Simulation summary

We ran HSE06 on r2SCAN geometries on an In atom (bonded to 5 O; 3.70 Å from the defect) at interstitial H (charge -1; as a hydroxyl; nearest metals Ga at 2.4 Å, In at 2.5 Å, Zn at 2.6 Å, In at 2.6 Å and Ga at 3.5 Å) in a-InGaZnO4 cooled at a rate of 3 × 10¹² K/s (remark: such values missed their lab check, which had only other elements; a learned potential made the glass; metals trap two of the electrons, and in HSE06 such forms are almost never as stable as charge +1; includes a lasting rearrangement of the glass) and found that its ¹¹⁵In quadrupolar coupling constant C_Q is -229 MHz.